Computed values

With hybrid DFT (HSE06), we obtain for a gold atom occupying an aluminum lattice site (AuAl) in CuAu-ordered AlAs$_2$Ga (space group P$\bar{4}$m2) (ordered alloy) a 0–0 transition energy for hole capture starting from charge state -2 of 0.98 eV, a d$_{FC}$ (hole capture, initial charge state -2) of 0.11 eV, a mean energy of the phonons coupled to hole capture by a centre of charge -2 of 31 meV, a lower bound on the HR factor for hole capture at charge -2 of 3.6, a classical nonradiative hole-trapping barrier (defect charge -2 before capture) of 1.69 eV and a PL peak position for radiative hole capture by the -2 charge state of 0.87 eV.
With r2SCAN with HSE06 band edges, we obtain for an interstitial platinum atom (Pt$_\text{i}$) in β-silicon nitride (remark: a lower state may be missing) a ZPL position for electron capture by a center of charge +1 of 3.88 eV, an E$_{rel}$ (e⁻ capture at q = +1) of 1.40 eV, a mean phonon energy E$_{ph}$ for capture of an electron by the +1 charge state of 53 meV, a configuration-coordinate crossing-point barrier for electron capture by the +1 charge state of 1.10 eV and an emission bandwidth at room temperature for electron capture by a center of charge +1 of 0.73 eV.
Calculations on a ruthenium atom occupying a carbon lattice site (RuC) in 3C-silicon carbide (space group F$\bar{4}$3m) with DD-RSH-CAM (remark: a charge may not be stable) yield a ZPL position for electron capture by a center of charge +1 of 1.49 eV, an E$_{rel}$ (e⁻ capture at q = +1) of 1.03 eV, a mean phonon energy E$_{ph}$ for capture of an electron by the +1 charge state of 41 meV and a configuration-coordinate crossing-point barrier for electron capture by the +1 charge state of 0.05 eV.
Calculations on an yttrium atom occupying a gallium lattice site (YGa) in monoclinic Al$_7$GaN$_8$ (space group Cm) (ordered alloy) with r2SCAN with HSE06 band edges + a polaron self-interaction correction yield a ZPL position for electron capture by a center of charge +1 of 4.77 eV, an E$_{rel}$ (e⁻ capture at q = +1) of 0.64 eV, a mean phonon energy E$_{ph}$ for capture of an electron by the +1 charge state of 71 meV, a lower bound on the Huang–Rhys factor S for electron capture in charge state +1 of 9.0, a configuration-coordinate crossing-point barrier for electron capture by the +1 charge state of 6.72 eV and an emission bandwidth at room temperature for electron capture by a center of charge +1 of 0.53 eV.
With DD-RSH-CAM, we obtain for a titanium atom occupying a magnesium lattice site (TiMg) in cubic MgSe$_8$Zn$_7$ (space group F$\bar{4}$3m) (ordered alloy) (remark: this method missed its lab check on levels) a 0–0 transition energy for hole capture starting from charge state 0 of 1.71 eV, a d$_{FC}$ (hole capture, initial charge state 0) of 0.41 eV, a mean energy of the phonons coupled to hole capture by a centre of charge 0 of 26 meV, a lower bound on the HR factor for hole capture at charge 0 of 16.0, a classical nonradiative hole-trapping barrier (defect charge 0 before capture) of 1.03 eV and a PL peak position for radiative hole capture by the 0 charge state of 1.30 eV.
Calculations on a tungsten atom occupying a boron lattice site (WB) in cubic boron arsenide (space group F$\bar{4}$3m) with hybrid DFT (HSE06) yield a 0–0 transition energy for hole capture starting from charge state -1 of 0.99 eV, a d$_{FC}$ (hole capture, initial charge state -1) of 0.13 eV, a mean energy of the phonons coupled to hole capture by a centre of charge -1 of 41 meV, a classical nonradiative hole-trapping barrier (defect charge -1 before capture) of 1.36 eV, a PL peak position for radiative hole capture by the -1 charge state of 0.85 eV and an emission bandwidth at room temperature for hole capture by a center of charge -1 of 0.21 eV.
Calculations on Nb on C's site in C (space group Fd-3m) with r2SCAN with HSE06 band edges yield a ZPL position for electron capture by a center of charge +1 of 2.76 eV, an E$_{rel}$ (e⁻ capture at q = +1) of 0.64 eV, a mean phonon energy E$_{ph}$ for capture of an electron by the +1 charge state of 52 meV, a configuration-coordinate crossing-point barrier for electron capture by the +1 charge state of 1.74 eV and an emission bandwidth at room temperature for electron capture by a center of charge +1 of 0.49 eV.
Calculations on an interstitial silicon atom (Si$_\text{i}$) in trigonal yttrium oxyfluoride with r2SCAN with HSE06 band edges (remark: a lower state may be missing) yield a 0–0 transition energy for hole capture starting from charge state -2 of 4.75 eV, a d$_{FC}$ (hole capture, initial charge state -2) of 0.98 eV, a mean energy of the phonons coupled to hole capture by a centre of charge -2 of 54 meV, a lower bound on the HR factor for hole capture at charge -2 of 18.2, a classical nonradiative hole-trapping barrier (defect charge -2 before capture) of 3.65 eV and an emission bandwidth at room temperature for hole capture by a center of charge -2 of 0.61 eV.